Q: What does HSE06 give for La₂CuO₂ (I4/mmm, #139)?
A: The mean density of states in a window of roughly ±0.2 eV centred on E_F is 0.270 states/eV per atom, the arithmetic mean of the Voigt and Reuss shear moduli is 18.77 GPa, the VRH Young's modulus is 50.82 GPa, the second-order elastic constant C11 is 118.0 GPa, the second-order elastic constant C12 is 39.57 GPa and the second-order elastic constant C13 is 29.05 GPa.